Simulation summary

| Formula | Symmetry | Method | Result | measured |
|---|---|---|---|---|
| CoPO4 | Pnma | r2SCAN+U | electrons per atom (filled shells, Co 3d) 6.8; band centre from the valence band top (filled shells, Co 3d) -4.64 eV; electrons per atom (filled shells, P 3p) 1.0; band centre from the valence band top (filled shells, P 3p) -5.12 eV; electrons per atom (filled shells, O 2p) 5.0; band centre from the valence band top (filled shells, O 2p) -2.96 eV | - |
| Ta$_2$RhPd | I4/mmm | r2SCAN | interband ε2 (0.5 eV) 31; interband ε2 (0.75 eV) 25; interband ε2 (1 eV) 26; interband ε2 (1.25 eV) 30; interband ε2 (1.5 eV) 34; interband ε2 (2 eV) 28 | - |
| CeAgCl6 | C2/m | r2SCAN+rVV10 | distance to the next valence band of its spin 0.42 eV | - |
| MnCu$_{12}$Zn$_3$ | P4/mmm | r2SCAN | nearest neighbours (Cu–Cu) 2.56 Å; nearest neighbours (Cu–Zn) 2.56 Å; nearest neighbours (Mn–Cu) 2.58 Å | - |
| AgFeGe$_2$O$_6$ | C2/c | r2SCAN+U | electron mass (at 5° from [101]) 16 m_e; electron mass (at 20° from c) 32 m_e | - |
| ordered RhIn$_{0.2}$Al$_{0.8}$ | P4/mmm | r2SCAN | colour CIELAB (L*) 75; colour CIELAB (a*) 0.00; colour CIELAB (b*) 4; colour CIELAB (C*) 4 | - |
| LuHCl | R$\bar{3}$m | r2SCAN+rVV10 | field gradient's asymmetry (Cl) 0.00; quadrupole coupling size (Cl) 0.357 MHz; highest NQR line (Cl) 0.179 MHz | - |
| SrTe | P6$_3$/mmc | r2SCAN+rVV10 shifted to the HSE06 gap | refractive index at long wavelengths 2.31; electronic permittivity 5.34; refractive index at 589 nm 2.47; birefringence at long wavelengths 0.032; birefringence at 589 nm 0.026; Abbe number 10 | SrTe (Fm-3m): refractive index 2.408 (at 589 nm) |
| Ba2AuAl3 | Fmmm | r2SCAN | resistivity times mean free path along worst axis 42.1 ×10⁻¹⁶ Ω m² | - |
| AuGa | Pnma | r2SCAN | width of hyperbolic range 0.00 eV; mean interband ε2 from 800 to 2500 nm 47 | - |
| C$_{16}$H$_{24}$N$_6$O$_{22}$ | P$\bar{1}$ | r2SCAN+rVV10 | nearest neighbours (H–O) 0.97 Å; nearest neighbours (H–N) 1.03 Å; nearest neighbours (C–O) 1.22 Å; nearest neighbours (C–N) 1.33 Å | - |
| RbNdSeS | R3m | r2SCAN+rVV10 shifted to the HSE06 gap | refractive index at 589 nm (across c) 2.40; refractive index at 589 nm (along c) 2.25 | - |
| Sc$_3$AgAl$_3$Sn$_2$ | P$\bar{6}$2m | r2SCAN | reflectance (450 nm) 50 %; reflectance (550 nm) 51 %; reflectance (633 nm) 56 %; reflectance (650 nm) 55 % | - |
| YAu$_3$ | Fm$\bar{3}$m | r2SCAN | mean Bader charge (Y) 1.86 e; mean Bader charge (Au) -0.62 e | - |
| Ca$_3$BiAs | Pmmn | r2SCAN+rVV10 | hole mass (along b) 0.21 m_e; hole mass (along a) 2.0 m_e; hole mass (along c) 2.7 m_e | - |
| V$_4$Cr$_2$Ga | R$\bar{3}$m | r2SCAN | states at the Fermi level 1.20 per eV per atom | - |
| Zr$_2$Rh$_3$Si | R$\bar{3}$m | r2SCAN | states at the Fermi level 0.52 per eV per atom | - |
| Sr$_4$Ca$_4$Mn$_7$TiO$_{24}$ | Cm | r2SCAN+U | effective density of valence states at 300 K 9.3e+19 per cm³; distance to the next valence band of its spin 0.02 eV; distance to the valence top of the other spin 0.05 eV | - |
| CsTlHgSe2 | P2/c | r2SCAN+rVV10 | nearest neighbours (Hg–Se) 2.49 Å; nearest neighbours (Tl–Se) 2.96 Å; nearest neighbours (Cs–Se) 3.60 Å | - |
| Y5Nb2O12 | C2/m | r2SCAN shifted to the HSE06 gap | refractive index at long wavelengths 2.21; electronic permittivity 4.88; birefringence at long wavelengths 0.420; birefringence at 589 nm 1.650; onset of direct absorption at 1 per μm 1.74 eV; computed onset above band gap 0.01 eV | - |
| Y4Ni4Bi3Sb5 | P-4m2 | r2SCAN | resistivity times mean free path along worst axis 43.5 ×10⁻¹⁶ Ω m² | - |
| Sr$_2$PbGe$_2$ | Cmmm | r2SCAN | states at Fermi level with spin-orbit coupling 0.32 per eV per atom | - |
| Sc$_2$RuBi | P4/mmm | r2SCAN | nearest neighbours (Sc–Ru) 2.77 Å; nearest neighbours (Bi–Bi) 3.27 Å | - |
| NaHg2O2Cl | P6222 | r2SCAN shifted to the HSE06 gap | refractive index at 589 nm (across c) 2.06; refractive index at 589 nm (along c) 1.90 | - |
| C$_6$H$_6$N$_4$S$_4$ | C2/c | r2SCAN+rVV10 | shear modulus 7.2 GPa; Young's modulus 18.0 GPa; Poisson ratio 0.25; density 1.76 g/cm³; hydrostatic bulk modulus 12.0 GPa; universal anisotropy index 5.7 | - |
| V$_5$MoAl$_2$ | P$\bar{4}$m2 | r2SCAN | states at the Fermi level per eV per atom of its element (V 3d) 1.11; states at the Fermi level per eV per atom of its element (Mo 4d) 0.69; states at the Fermi level per eV per atom of its element (Al 3p) 0.19 | - |
| InSn$_3$Se$_4$ | P4/mmm | r2SCAN+rVV10 | interband ε2 (3 eV) 19; interband ε2 (5 eV) 4.9 | - |
| NaCuZrSe$_2$S | Cmcm | r2SCAN | nearest neighbours (Cu–S) 2.32 Å; nearest neighbours (Cu–Se) 2.40 Å; nearest neighbours (Zr–S) 2.65 Å; nearest neighbours (Na–S) 2.96 Å | - |
| TlCuZrSeS$_2$ | Cmcm | HSE06 | computed least direct gap 1.26 eV; computed band gap with spin-orbit coupling 1.19 eV; computed least direct gap with spin-orbit coupling 1.24 eV | - |
| Cs$_2$KMnF$_6$ | I4/mmm | r2SCAN+U | magnetisation 0.25 T | - |
| Mg5In5Sn2 | C2/m | r2SCAN | colour CIELAB (L*) 93; colour CIELAB (a*) -1; colour CIELAB (b*) -1; colour CIELAB (C*) 1 | - |
| Mg$_6$Au$_5$Zn | Immm | r2SCAN | absorption of a small sphere in water (400 to 700 nm) 6.5 μm²/μm³; absorption of a small sphere in water (700 to 1350 nm) 2.0 μm²/μm³ | - |